Simulation summary

formula & space group & system & theory & median phonon mean free path for heat conduction [nm] & median speed of heat-carrying phonons [km s⁻¹] & median relaxation time of heat-carrying phonons [ps] \\
\hline
CaSc$_2$Te$_4$ & P2/m, #10 & evaluated at temperature T = 600 K & r²SCAN+rVV10 & 12 & 1.7 & 7.9 \\
Nb$_2$B$_3$ & Cmcm, #63 & evaluated at temperature T = 600 K & DFT (r2SCAN) & 65 & 4.3 & 14 \\
CsNdHgSe$_3$ & Cmcm, #63 & evaluated at temperature T = 300 K & r²SCAN+rVV10 & 11 & 1.4 & 9.1 \\
Mg$_3$IrO$_6$ & R$\bar{3}$, #148 & evaluated at temperature T = 300 K & DFT (r2SCAN) & 42 & 3.3 & 12 \\
In$_2$TiO$_5$ & Pnma, #62 & evaluated at temperature T = 600 K & DFT (r2SCAN) & 20 & 3.3 & 5.1 \\
MnTaMoO$_6$ & P4$_2$nm, #102 & evaluated at temperature T = 600 K & r²SCAN+U & 8.5 & 3.0 & 2.2 \\
LiPr$_2$(CN$_2$)$_2$F$_3$ & C2/c, #15 & evaluated at temperature T = 300 K & DFT (r2SCAN) & 15 & 3.0 & 4.8 \\
SrMgGe & P4/nmm & at 300 K & DFT (r2SCAN) & 20 & 2.3 & 8.9 \\
LaScS$_3$ & Pnma, #62 & evaluated at temperature T = 300 K & DFT (r2SCAN) & 30 & 2.5 & 13 \\
CuAlCl4 & Pna21 & at 300 K & r²SCAN+rVV10 & 13 & 1.6 & 7.8 \\
K2SrP4O12 & I-4 & at 300 K & DFT (r2SCAN) & 8.8 & 2.6 & 3.2 \\
CsVF$_4$ & P2/c, #13 & evaluated at temperature T = 300 K & r²SCAN+U & 1.8 & 2.0 & 0.79 \\
ZnRuSbO$_6$ & P4$_2$nm, #102 & evaluated at temperature T = 600 K & DFT (r2SCAN) & 24 & 3.5 & 6.0 \\
SrCa$_4$Te$_5$ & I4/mmm, #139 & evaluated at temperature T = 300 K & r²SCAN+rVV10 & 46 & 1.9 & 25 \\
ZrSiTe$_4$ & Cmc2$_1$, #36 & evaluated at temperature T = 600 K & r²SCAN+rVV10 & 24 & 1.7 & 13 \\
Pt$_3$CrO$_8$ & P6$_3$mc, #186 & evaluated at temperature T = 600 K & DFT (r2SCAN) & 65 & 2.8 & 20 \\